{"formula": "K3BiS3", "sg": "P2_13", "case": "H_i", "xc": "r2SCAN+rVV10, against HSE06's band edges", "donor level below the CBM [eV]": 1.53, "energy of the defect's acceptor level (E_VBM = 0) [eV]": 2.49, "depth of the defect's deepest level from the nearer band edge [eV]": 1.53}
{"formula": "CuAlSnS4", "sg": "I-4", "case": "H_i", "xc": "r2SCAN, against HSE06's band edges", "donor level below the CBM [eV]": 0.79, "depth of the defect's deepest level from the nearer band edge [eV]": 0.79, "defect formation energy of interstitial hydrogen in the +1 charge state for EF at the top of the valence band [eV]": 0.14}